Simulation summary

Formula; Case; Functional; Remark; ¹¹⁵In NMR quadrupolar coupling parameter C_Q [MHz]
a-InGaZnO4 (cooling rate 3 K/ps); In atom (bonded to 6 O at 2.15 to 2.31 Å), defect-free, melt-quenched sample 1; r2SCAN with semicore states; "such values missed their lab check, which had only other elements; a learned potential made the glass; the sign means little, as η is near 1"; -201